Computed values

| compound | space group | case | expt. | theory | remark | E_surf [J/m²] |
|---|---|---|---|---|---|---|
| ceria (cerium dioxide) | Fm-3m | (111)-oriented surface, 12.5 Å thick layer | CeO2 (Fm-3m): mean surface energy = 1.16 J/m² (surface enthalpy, anhydrous surface, averaged over facets, calorimetry on nanoparticles) | PBE | - | 0.69 |
| MoPAs | Cmc2_1 | (010)-oriented surface, 17.3 Å thick layer | - | r2SCAN | doubtful: it includes the strain energy of another functional's geometry | 1.07 |
| rutile VO2 | P42/mnm | (001) surface, 4.2 Å film | - | PBEsol | - | 1.64 |
| Li2MnO2 | P-3m1 | (0001) surface, 5.2 Å film | - | PBE | doubtful: it includes the strain energy of another functional's geometry | 0.40 |
| MgCuO3 | R-3 | (0001)-oriented surface, 4.6 Å thick layer | - | PBE | - | 0.94 |
| wurtzite cadmium(II) oxide | - | (11-20)-oriented surface, 5.5 Å thick layer | CdO (Fm-3m): mean surface energy = 0.5 J/m² (rough surface enthalpy from heat of dissolution of powder, heat of solution calorimetry) | CHGNet 0.3.0 (machine-learned potential) | - | 0.58 |
| AlBNSb | P3m1 | (11-20)-oriented surface, 5.1 Å thick layer | - | vdW-DF-cx | doubtful: it includes the strain energy of another functional's geometry | 0.67 |
| Ti9Se2 | Pbam | (010)-oriented surface, 23.0 Å thick layer | - | SevenNet-0 (machine-learned potential) | - | 1.23 |
| scheelite-type CaMoO4 | I41/a | (001) surface, 8.5 Å film | - | PBEsol | - | 0.47 |
| ordered In0.5Ga0.5Sb0.5As0.5 | R3m | (11-20)-oriented surface, 10.8 Å thick layer | - | vdW-DF2 | doubtful: it includes the strain energy of another functional's geometry | 0.42 |
| ordered Ta0.5Nb0.5As0.5P0.5 | Imm2 | (010)-oriented surface, 5.2 Å thick layer | - | PW91 | doubtful: it includes the strain energy of another functional's geometry | 2.51 |
| ordered Sc0.75Al0.25N | I4/mmm | (100)-oriented surface, 6.6 Å thick layer | - | PBEsol | - | 1.26 |